compound	symmetry	system	functional	remark	result
SnWS2Se2	Cm, No. 8	-	DFT-LDA	doubtful: it includes the strain energy of another functional's geometry	enthalpy of formation -0.32 eV/atom
Sn2Pb3MgTe6	P-1, No. 2	Sb(Te) (next to 3 Pb and 3 Sn), 1-in-18 replacement	r2SCAN meta-GGA	-	theoretical widest gap in the density of states around EF 0.612 eV; theoretical highest occupied to lowest unoccupied eigenvalue gap 0.000 eV
GdCsS2	R-3m, No. 166	Rb(Cs), 1-in-7 replacement	HSE06 hybrid DFT	doubtful: it includes the strain energy of another functional's geometry	substitutional energy -0.02 eV
MnS2O6F2	P-3, No. 147	atomically thin sheet, thickness of 3 layers	rVV10	doubtful	me* 7.16 mₑ
BiGaNi2Hf2	Fdd2, No. 43	-	HISS+SOC	-	theoretical widest gap in the density of states around EF 0.385 eV; theoretical highest occupied to lowest unoccupied eigenvalue gap 0.385 eV
Bi2MgSrCs2	P-4m2, No. 115	neutral Bi(i), cell size N_atoms = 24	WC	-	net spin magnetisation per cell 1 μB; max. atomic spin moment ms 0.268 μB
AlGaZnSc	Pmmm, No. 47	-	r2SCAN+rVV10	-	N(E) within ~0.4 eV of EF 0.290 states/eV per atom
Ba4SrIn6	P-6m2	neutral In vacancy (10-fold site), 33-atom cell, from the pure elements	r2SCAN+rVV10	-	defect formation energy 1.38 eV
ordered GaSe0.5S0.5	P2/m, No. 10	atomically thin sheet, 1 monolayer	HSE06+D3(BJ)	doubtful	harmonic mean of the directional hole effective masses 3.092 mₑ
Sr2PtH4	I4/mmm	Rh substituting for Pt, 1 in 5	DFT (PBEsol)	-	net spin magnetisation per cell 1 μB
Cu2PdPt	Fm-3m, No. 225	(1 1 0)-oriented surface, 6.3 Å thin film	DFT-LDA	doubtful	N(E) within ~0.2 eV of EF 1.350 states/eV per atom
TlKSe3	Cmc2_1, No. 36	(1 1 0)-oriented surface, 6.0 Å thin film	r2SCAN meta-GGA	-	surface energy 0.19 J m⁻²
Zr2N2O	C2/m, No. 12	(0 1 0)-oriented surface, 6.4 Å thin film	r2SCAN+D3(BJ)-ATM	-	theoretical Eg 1.51 eV
SnZr2Mg	I4/mmm, No. 139	(1 0 0)-oriented surface, 8.6 Å thin film	DFT-LDA	doubtful: it includes the strain energy of another functional's geometry	surface energy 1.51 J m⁻²
CuTa2	Fmmm, No. 69	-	DFT (PBEsol)	-	volume per atom 15.6 Å3/atom
Al5Mo	C2/c, No. 15	Ag(Al) (next to 10 Al and 2 Mo), 1-in-30 replacement	r2SCAN meta-GGA	-	cell parameter a 8.488 angstrom; unit cell dimension b 4.905 angstrom; unit-cell edge length c 9.229 angstrom; average distance from the dopant site to its 12 nearest neighbors 2.788 angstrom; relative change in mean atomic volume 0.404 %
SnPd5	Cmme, No. 67	(1 1 0)-oriented surface, 6.8 Å thin film	HSE06 hybrid DFT	-	N(E) within ~0.2 eV of EF 0.431 states/eV per atom
AuSrP	P-6m2, No. 187	(11-20)-oriented surface, 4.3 Å thin film	HSE06 hybrid DFT	-	theoretical minimum vertical band gap 1.237 eV
ScLiK2Cl6	I4/m, No. 87	Ba(K), 1-in-10 replacement	r2SCAN meta-GGA	-	substitutional energy -0.62 eV
PbS2	Pnnm, No. 58	(0 1 0)-oriented surface, 10.5 Å thin film	HISS	-	theoretical Eg 1.70 eV
Ru3HfSc2	P4/mmm, No. 123	(1 0 1)-oriented surface, 12.1 Å thin film	HSE12	-	WF 3.44 eV
Zn4Sc3Si2	P-62m, No. 189	-	MS2	doubtful: it includes the strain energy of another functional's geometry	enthalpy of formation -0.55 eV/atom
WSc	P4/nmm, No. 129	(1 0 1)-oriented surface, 11.8 Å thin film	DFT (PBEsol)	-	N(E) within ~0.2 eV of EF 1.220 states/eV per atom
Sn3Pd4LaBa2	C222, No. 21	-	DFT (PBEsol)	-	N(E) within ~0.4 eV of EF 0.621 states/eV per atom
B2 FeCo	-	Bi(Fe), 1-in-16 replacement	DFT (PBEsol)	-	substitutional energy 2.18 eV
Ta2WSe2Te4	P3m1	neutral Ta-on-Te antisite (site 3 of 4), 36-atom cell, from the pure elements	HSE06 hybrid DFT	doubtful: it includes the strain energy of another functional's geometry	defect formation energy 2.54 eV
Co2Ni2PdPt5Cu6	P1	-	HSE06 hybrid DFT	doubtful: it includes the strain energy of another functional's geometry	ΔH_mix relative to Co2Ni3Pt5Cu6 (P1) and Co2Pd3Pt5Cu6 (P1) 4.479 meV per atom
BaBF5	Pmn2_1, No. 31	Ge(B), 1-in-4 replacement	HSE06 hybrid DFT	-	cell parameter a 5.015 angstrom; unit cell dimension b 8.993 angstrom; unit-cell edge length c 4.553 angstrom; average distance from the dopant site to its 4 nearest neighbors 1.812 angstrom; relative change in mean atomic volume 5.054 %
TiPd3	I4/mmm	(100) surface, 7.7 Å film	r2SCAN meta-GGA	-	WF 4.45 eV
In5Al2As7	P1	neutral In-on-As antisite (site 6 of 7), 28-atom cell	r2SCAN meta-GGA	-	average outward movement of the atoms coordinating the defect site 0.136 angstrom; largest displacement magnitude among host-lattice atoms 0.253 angstrom
Bi2Sn2Ca	Cmcm, No. 63	(0 0 1)-oriented surface, 6.9 Å thin film	HSE06 hybrid DFT	-	WF 3.75 eV
NiPt3	R-3m, No. 166	(11-20)-oriented surface, 6.8 Å thin film	HSE06 hybrid DFT	-	theoretical Eg 0.00 eV